Simulation summary

1. lone copper adatom at a B step on Cu(111) whose edge has silver in every second site: r2SCAN+rVV10 (remark: the adatom is metastable, as it's lower once it enters or rearranges the surface; the added element's arrangement is assumed) dNN(Cu) at the step foot 2.35 Å, Bader atomic charge at the step foot 0.02 e, absolute Hirshfeld spin magnetic moment at the base of the step 0.00 Bohr magnetons